Relaxed structures from a DFT study of the aqueous cleavage of the Y-O bond of Y(OH)2(H2O)-OY(OH)2(H2O) (a cluster model of Y2O3) by H3PO4; 3 further explicit waters

They can include metastable forms and fragments. Learned potentials proposed many of the starting structures.

An intermediate (17 H, 14 O, 1 P and 2 Y atoms, singlet), relaxed in B3LYP-D4 in a continuum of water:
34
pbc="F F F"
O 0.427 0.229 3.02
Y -1.026 -1.258 1.929
O -2.367 -1.921 0.114
O -1.862 0.874 1.219
O 0.645 -1.624 0.457
Y 0.795 -0.336 -1.386
O -2.984 -0.893 3.313
O 2.414 -1.953 -2.116
O -1.253 -0.94 -1.961
O 2.327 1.044 -0.359
P 1.342 2.155 0.134
O 1.281 2.223 1.664
O 1.676 3.511 -0.484
O -0.028 1.606 -0.441
O 1.872 3.312 -3.105
O 1.416 0.715 -3.432
O -0.79 -3.006 3.118
H 0.784 1.023 2.468
H -1.964 -1.548 -0.767
H -1.187 1.235 0.551
H -2.72 0.875 0.769
H -3.337 -0.002 3.463
H 2.737 -1.956 -3.031
H -1.869 -0.376 -2.446
H -2.498 -2.872 -0.021
H 1.193 -0.16 3.467
H -3.09 -1.368 4.153
H 2.341 -2.885 -1.855
H 1.79 3.43 -2.106
H 1.495 -1.831 0.871
H 1.565 1.707 -3.366
H 0.887 0.567 -4.23
H 1.173 3.866 -3.485
H -1.186 -3.442 3.881

An intermediate (17 H, 14 O, 1 P and 2 Y atoms, singlet), relaxed in B3LYP-D4 in a continuum of water:
34
pbc="F F F"
O -1.286 -2.115 3.169
Y -1.665 -0.453 1.844
O -2.174 -1.472 -0.107
O -1.592 1.718 0.775
O 0.646 -0.777 0.834
Y 0.925 -0.15 -1.535
O -1.396 0.251 -1.898
O 1.004 0.898 -3.665
O -0.142 -2.289 -1.517
O 2.799 0.745 -0.61
P 2.103 1.861 0.25
O 1.923 1.309 1.689
O 2.799 3.198 0.204
O 0.681 1.874 -0.446
O -0.228 0.959 3.226
O 2.599 -1.52 -2.53
O -3.644 0.035 2.57
H -0.968 -2.164 -0.939
H -3.039 -1.891 -0.213
H -1.707 2.462 1.384
H -0.693 1.856 0.33
H -1.675 1.156 -1.69
H 0.453 1.685 -3.813
H 0.366 -3.015 -1.124
H 3.458 -1.135 -2.769
H -0.588 -2.356 3.79
H -1.874 -0.346 -1.231
H 1.871 1.105 -4.051
H 0.103 0.552 4.041
H 1.233 -0.101 1.317
H 0.984 -1.662 1.045
H 2.374 -2.139 -3.243
H 0.587 1.215 2.702
H -4.238 0.706 2.208

An intermediate (17 H, 14 O, 1 P and 2 Y atoms, singlet), relaxed in B3LYP-D4 in a continuum of water:
34
pbc="F F F"
O -0.076 -1.299 -2.021
Y 0.486 -1.998 0.032
O 2.249 -3.231 -0.072
O -0.596 -4.151 -0.363
O 1.606 -0.036 0.147
Y 0.896 1.942 -0.674
O 1.287 0.776 -2.743
O -0.119 3.759 -1.916
O 2.628 3.138 -0.497
O -2.18 0.779 1.253
P -1.135 1.466 2.136
O -1.917 2.539 3.079
O -0.452 0.547 3.124
O -0.158 2.286 1.274
O -1.261 1.002 -1.268
O 0.55 -1.781 2.433
O -1.827 -1.745 0.67
H -0.459 -1.898 -2.676
H 2.327 -4.193 -0.063
H -0.129 -4.843 -0.856
H -1.521 -4.194 -0.655
H 0.822 -0.119 -2.594
H -1.083 3.797 -2.019
H 1.432 -1.834 2.831
H 3.321 3.804 -0.521
H -2.405 3.205 2.567
H 2.217 0.575 -2.928
H 0.168 4.673 -1.762
H -1.042 0.084 -1.583
H 2.071 0.053 0.992
H -2.012 -0.798 0.957
H 0.171 -0.889 2.716
H -1.729 0.895 -0.398
H -2.129 -2.31 1.397

The products' complex (17 H, 14 O, 1 P and 2 Y atoms, singlet), relaxed in B3LYP-D4 in a continuum of water:
34
pbc="F F F"
O 0.388 -0.36 3.131
Y -1.843 -0.366 2.435
O -3.187 -0.026 0.558
O -1.223 1.854 1.853
O -1.6 -2.404 1.666
Y 0.34 -0.529 -1.513
O -1.861 -0.361 -1.557
O 0.72 0.861 -3.384
O 0.119 -2.437 -0.194
O 2.369 -0.051 -0.546
P 1.933 1.19 0.298
O 2.116 0.96 1.801
O 2.636 2.461 -0.172
O 0.387 1.241 -0.058
O 2.326 2.86 -2.756
O 1.436 -2.1 -2.956
O -3.038 -0.352 4.141
H 0.785 -1.216 3.35
H -2.669 -0.157 -0.343
H -0.742 2.357 2.528
H -0.571 1.721 1.082
H -2.367 -0.88 -2.197
H -0.046 1.218 -3.858
H 0.931 -2.844 0.143
H -0.575 -2.464 0.58
H 1.089 0.157 2.581
H -3.629 0.835 0.497
H 1.33 1.64 -3.195
H 3.197 2.768 -3.17
H -1.566 -3.188 2.23
H 1.799 -2.912 -2.567
H 2.112 -1.779 -3.575
H 2.482 2.726 -1.767
H -3.579 -0.422 4.933

The reactants' complex (17 H, 14 O, 1 P and 2 Y atoms, singlet), relaxed in B3LYP-D4 in a continuum of water:
34
pbc="F F F"
O -1.847 0.387 -0.222
Y -0.338 0.068 -2.049
O 1.306 -1.639 -1.722
O -0.049 0.186 -4.155
O 1.306 1.122 -0.901
Y 0.996 1.918 1.167
O 2.298 -0.014 1.683
O 2.224 3.512 1.85
O -0.285 0.886 2.863
O 1.061 -2.133 0.836
P -0.375 -2.494 1.247
O -1.096 -3.269 0.156
O -0.265 -3.448 2.564
O -1.17 -1.295 1.76
O -1.588 -1.959 -2.049
O -0.877 2.82 0.36
O -1.128 2.34 -2.192
H -1.656 -0.246 0.524
H 1.16 -2.459 -2.219
H -0.62 -0.001 2.507
H -0.329 0.745 -4.889
H 1.825 -0.865 1.402
H 2.973 3.98 1.46
H 2.166 0.689 -1.006
H -1.071 1.37 3.159
H 2.543 -0.137 2.612
H 1.265 -1.896 -0.746
H 0.247 -4.257 2.403
H -2.549 -1.865 -2.131
H -1.428 -2.49 -1.2
H -1.373 3.522 0.803
H -1.683 1.299 0.14
H -1.044 2.707 -1.251
H -0.601 2.918 -2.764

A reactant or product on its own (6 H, 7 O, 1 P and 1 Y atoms, singlet), relaxed in B3LYP-D4 in a continuum of water:
15
pbc="F F F"
O 2.268 -2.391 -1.357
P 1.724 -1.459 -0.335
O 2.408 -0.037 -0.411
O 2.135 -2.071 1.1
O 0.207 -1.244 -0.325
Y -1.141 0.478 0.005
O 0.644 1.717 0.032
O -2.034 0.431 1.903
O -2.722 1.067 -1.636
H 1.747 0.751 -0.204
H 1.813 -1.551 1.857
H 0.854 2.315 0.763
H -1.772 0.129 2.781
H -2.489 1.105 -2.578
H -3.643 0.76 -1.594
